Crystal & Symmetry & Case & Theory & Remark & Result \\
\hline
GaN (wurtzite), La content 8.33% of cation sites & - & (0001) growth plane, +2% biaxial strain, disorder represented by a single quasi-random Ga$_{44}$La$_4$N$_{48}$ supercell & r2SCAN+rVV10 & this method missed its lab check & basal-plane high-frequency permittivity ε$_∞$,11, 3 ∥ c 5.99; ε$_{zz}$^∞ (z ∥ c) 5.97 \\
Cd2 La1 Pd1 & Cmcm, orthorhombic & r²SCAN geometry, a < c < b setting & r2SCAN + Boltzmann transport with a constant mean free path & not checked against measurements & orbital contribution to the transverse MR ratio (3-axis avg., B·λ = 100 T·nm) 2.8 %; orbital contribution to the transverse MR ratio (3-axis avg., B·λ = 1000 T·nm) 71 %; orbital magnetoresistance with field parallel to current (average of three axes, B times mean free path = 100 T nm) 1.3 %; orbital magnetoresistance with field parallel to current (average of three axes, B times mean free path = 1000 T nm) 24 % \\
clean C54-TiSi$_2$(001) & - & reaction [C4H9S]* + MoCl5 → Cl* + [C4H9S]MoCl4 at a full inhibitor layer of butanethiol (bound by BuSH → C4H9S* + H*; 5.1 per nm²), in-plane cell area 1.57 nm², pressure of the gas 10 Pa & transition-state theory on rev-vdW-DF2//r2SCAN+rVV10 & not checked against measurements; each molecule is taken to wait as the bound ion; from a constrained structure, not a true saddle; other bonds change too; the adsorbed precursor is ionized, so this holds only at about one per cell; the slab has a lower form; with estimated vibrations & common logarithm of the net per-site reaction rate in s⁻¹ at 250 °C, competition from other reactions ignored -6.5; common logarithm of the net per-site reaction rate in s⁻¹ at 400 °C, competition from other reactions ignored -5.6; common logarithm of the net per-site reaction rate in s⁻¹ at 550 °C, competition from other reactions ignored -5.0 \\
zinc blende GeSi & - & Li-on-Si substitution, optimal growth conditions for doping, Li at -0.6 eV and Si at 0 eV on a chemical-potential scale where the pure elements are 0 & r2SCAN with HSE06 band edges & an unsure finite-size correction; not checked against measurements & formation energy in the -3 charge state with the Fermi level at the valence band maximum 5.09 eV \\
adsorbed Mo(OH)Cl$_4$ on Mo(110) & - & - & rev-vdW-DF2 & some starts fell apart, so it may be short-lived & shortest bond from adsorbate Mo to surface Mo 2.50 angstrom; smallest bond length between Cl of the adsorbate and Mo of the surface 2.50 angstrom; smallest bond length between O of the adsorbate and Mo of the surface 2.21 angstrom; longest intra-adsorbate Mo-Cl bond length 2.65 angstrom; d_Mo–O of the adsorbed species 2.18 angstrom; d_O–H of the adsorbed species 0.98 angstrom \\
tetragonal (P42/nmc) ZrO2 with La on 6.25% of the cation sites and compensating vacancies on 1.56% of the O sites & - & clamped to the polar phase's (111) plane at +1% biaxial strain, in its own lowest orientation, one quasi-random Zr30La2O63 cell & PBEsol & the same calculation in r2SCAN+rVV10 missed its lab check; the tetragonal cell is distorted, and is tetragonal only on average & mean static dielectric constant at fixed strain 50.6; strain-clamped static relative permittivity normal to the film, c axis at about 55° to the normal 41.7; lowest principal low-frequency permittivity at constant strain, electronic plus ionic 23.1; intermediate principal low-frequency dielectric constant at constant strain, ionic plus electronic 52.0; largest principal low-frequency dielectric constant, clamped (fixed strain) 76.7 \\
molybdenum disilicide (MoSi$_2$) & I4/mmm, tetragonal & (213) slab, axes: 3.2 × 3.2 × 7.9 Å & rev-vdW-DF2 & not checked against measurements & surface energy per unit area 2.61 J/m² \\
4H-SiC (P63mc) with In on 2.08% of the C sites (1.0×10²¹ cm⁻³) & - & periodic array of neutral dopants, site beside 4 Si (hexagonal), at the undoped r2SCAN lattice, site symmetry 3m, no spin-orbit coupling & HSE06 on r2SCAN geometries & not checked against measurements; another form is close in energy, and other methods may prefer it & minority-spin energy shift of the lowest split CBM component (doped minus undoped) -0.159 eV; spectral weight, lowest split CBM level (minority spin) 23 %; doping-induced shift of the second-lowest level of the split conduction band edge (minority spin) 0.077 eV; 2nd-lowest E$_c$ sublevel spectral weight (minority spin) 70 % \\